Q: What does r2SCAN give for Ta2Al4C5 (R-3m)?
A: The Ta 5d projected DOS at the Fermi level (states/eV per Ta atom) is 0.37, the Al 3p projected DOS at the Fermi level (states/eV per Al atom) is 0.004 and the C 2p projected DOS at the Fermi level (states/eV per C atom) is 0.11.

Q: What does r2SCAN give for ordered ScGa0.8Al0.2 (P4/mmm)?
A: The Sc 3d projected DOS at the Fermi level (states/eV per Sc atom) is 0.56, the Ga 4s projected DOS at the Fermi level (states/eV per Ga atom) is 0.043, the Ga 4p projected DOS at the Fermi level (states/eV per Ga atom) is 0.13 and the Al 3p projected DOS at the Fermi level (states/eV per Al atom) is 0.11.

Task: estimate the r2SCAN result for AuNbS2 (P-6m2).
Answer: Au 5d projected DOS at the Fermi level (states/eV per Au atom) 0.009, Nb 4d projected DOS at the Fermi level (states/eV per Nb atom) 0.13 and S 3p projected DOS at the Fermi level (states/eV per S atom) 0.015

Q: What does r2SCAN give for CaPdCd (Pnma)?
A: The Ca 3d projected DOS at the Fermi level (states/eV per Ca atom) is 0.35, the Pd 4d projected DOS at the Fermi level (states/eV per Pd atom) is 0.11 and the Cd 4d projected DOS at the Fermi level (states/eV per Cd atom) is 0.007.

Task: estimate the r2SCAN result for Y3Ge2 (P4/mbm).
Answer: Y 4d projected DOS at the Fermi level (states/eV per Y atom) 0.69, Ge 4s projected DOS at the Fermi level (states/eV per Ge atom) 0.019 and Ge 4p projected DOS at the Fermi level (states/eV per Ge atom) 0.22

Task: estimate the r2SCAN result for Sc2Ni2Si (C2/c).
Answer: Sc 3d projected DOS at the Fermi level (states/eV per Sc atom) 0.70, Ni 3d projected DOS at the Fermi level (states/eV per Ni atom) 0.36 and Si 3p projected DOS at the Fermi level (states/eV per Si atom) 0.35

Q: What does r2SCAN give for Ti2Cu (Cmcm)?
A: The Ti 3d projected DOS at the Fermi level (states/eV per Ti atom) is 1.17 and the Cu 3d projected DOS at the Fermi level (states/eV per Cu atom) is 0.12.

Q: What does r2SCAN give for Sc3Pt2Si3 (Cmcm)?
A: The Sc 3d projected DOS at the Fermi level (states/eV per Sc atom) is 0.48, the Pt 5d projected DOS at the Fermi level (states/eV per Pt atom) is 0.14 and the Si 3p projected DOS at the Fermi level (states/eV per Si atom) is 0.16.

Task: estimate the r2SCAN result for Sc2AgZn16 (R3m).
Answer: Sc 3d projected DOS at the Fermi level (states/eV per Sc atom) 1.08, Ag 4d projected DOS at the Fermi level (states/eV per Ag atom) 0.032 and Zn 3d projected DOS at the Fermi level (states/eV per Zn atom) 0.007

Q: What does r2SCAN give for Ba2Rh3 (Cmce)?
A: The Ba 5d projected DOS at the Fermi level (states/eV per Ba atom) is 0.18 and the Rh 4d projected DOS at the Fermi level (states/eV per Rh atom) is 0.73.

Task: estimate the r2SCAN result for Y2V4Zn3N3 (C2/c).
Answer: Y 4d projected DOS at the Fermi level (states/eV per Y atom) 0.38, V 3d projected DOS at the Fermi level (states/eV per V atom) 0.70, Zn 3d projected DOS at the Fermi level (states/eV per Zn atom) 0.011 and N 2p projected DOS at the Fermi level (states/eV per N atom) 0.067

Q: What does r2SCAN give for Y2Zn5In (Cmcm)?
A: The Y 4d projected DOS at the Fermi level (states/eV per Y atom) is 1.01, the Zn 3d projected DOS at the Fermi level (states/eV per Zn atom) is 0.010, the In 5s projected DOS at the Fermi level (states/eV per In atom) is 0.016 and the In 5p projected DOS at the Fermi level (states/eV per In atom) is 0.58.

Task: estimate the r2SCAN result for La2Cu (Cmcm).
Answer: La 5d projected DOS at the Fermi level (states/eV per La atom) 1.29, La 4f projected DOS at the Fermi level (states/eV per La atom) 0.14 and Cu 3d projected DOS at the Fermi level (states/eV per Cu atom) 0.14

Task: estimate the r2SCAN result for Mg2FeCoGe2 (Ibam).
Answer: Fe 3d projected DOS at the Fermi level (states/eV per Fe atom) 0.33, Co 3d projected DOS at the Fermi level (states/eV per Co atom) 0.52, Ge 4s projected DOS at the Fermi level (states/eV per Ge atom) 0.019 and Ge 4p projected DOS at the Fermi level (states/eV per Ge atom) 0.21

Q: What does r2SCAN give for PdVO4 (I41md)?
A: The Pd 4d projected DOS at the Fermi level (states/eV per Pd atom) is 0.029, the V 3d projected DOS at the Fermi level (states/eV per V atom) is 0.097 and the O 2p projected DOS at the Fermi level (states/eV per O atom) is 0.009.

Task: estimate the r2SCAN result for AgNi2Se3 (P-3m1).
Answer: Ag 4d projected DOS at the Fermi level (states/eV per Ag atom) 0.024, Ni 3d projected DOS at the Fermi level (states/eV per Ni atom) 0.099 and Se 4p projected DOS at the Fermi level (states/eV per Se atom) 0.094

Q: What does r2SCAN give for BaIn4Sn3 (P4/mmm)?
A: The Ba 5d projected DOS at the Fermi level (states/eV per Ba atom) is 0.28, the In 5s projected DOS at the Fermi level (states/eV per In atom) is 0.078, the In 5p projected DOS at the Fermi level (states/eV per In atom) is 0.26, the Sn 5s projected DOS at the Fermi level (states/eV per Sn atom) is 0.077 and the Sn 5p projected DOS at the Fermi level (states/eV per Sn atom) is 0.19.

Q: What does r2SCAN give for Ru3CuAl4 (Pmmm)?
A: The Ru 4d projected DOS at the Fermi level (states/eV per Ru atom) is 0.35, the Cu 3d projected DOS at the Fermi level (states/eV per Cu atom) is 0.034 and the Al 3p projected DOS at the Fermi level (states/eV per Al atom) is 0.12.

Task: estimate the r2SCAN result for Lu3Cu4Ge4 (Immm).
Answer: Lu 5d projected DOS at the Fermi level (states/eV per Lu atom) 0.31, Lu 4f projected DOS at the Fermi level (states/eV per Lu atom) 0.001, Cu 3d projected DOS at the Fermi level (states/eV per Cu atom) 0.078, Ge 4s projected DOS at the Fermi level (states/eV per Ge atom) 0.012 and Ge 4p projected DOS at the Fermi level (states/eV per Ge atom) 0.15

Task: estimate the r²SCAN+rVV10 result for Tl4Se2S (Cmcm).
Answer: Tl 6s projected DOS at the Fermi level (states/eV per Tl atom) 0.023, Tl 6p projected DOS at the Fermi level (states/eV per Tl atom) 0.011, Se 4p projected DOS at the Fermi level (states/eV per Se atom) 0.054 and S 3p projected DOS at the Fermi level (states/eV per S atom) 0.059

Task: estimate the r2SCAN result for Y2InSi2 (P4/mbm).
Answer: Y 4d projected DOS at the Fermi level (states/eV per Y atom) 0.38, In 5s projected DOS at the Fermi level (states/eV per In atom) 0.18, In 5p projected DOS at the Fermi level (states/eV per In atom) 0.13 and Si 3p projected DOS at the Fermi level (states/eV per Si atom) 0.14

Task: estimate the r2SCAN result for SrNiIn4 (Cmcm).
Answer: Sr 4d projected DOS at the Fermi level (states/eV per Sr atom) 0.33, Ni 3d projected DOS at the Fermi level (states/eV per Ni atom) 0.41, In 5s projected DOS at the Fermi level (states/eV per In atom) 0.067 and In 5p projected DOS at the Fermi level (states/eV per In atom) 0.28

Q: What does r²SCAN+rVV10 give for Sn6SbTe3Se2 (C2/m)?
A: The Sn 5s projected DOS at the Fermi level (states/eV per Sn atom) is 0.15, the Sn 5p projected DOS at the Fermi level (states/eV per Sn atom) is 0.16, the Sb 5s projected DOS at the Fermi level (states/eV per Sb atom) is 0.020, the Sb 5p projected DOS at the Fermi level (states/eV per Sb atom) is 0.66, the Te 5s projected DOS at the Fermi level (states/eV per Te atom) is 0.021 and the Te 5p projected DOS at the Fermi level (states/eV per Te atom) is 0.31.

Q: What does r2SCAN give for MgZnGa3 (P21/m)?
A: The Zn 3d projected DOS at the Fermi level (states/eV per Zn atom) is 0.012, the Ga 4s projected DOS at the Fermi level (states/eV per Ga atom) is 0.10 and the Ga 4p projected DOS at the Fermi level (states/eV per Ga atom) is 0.35.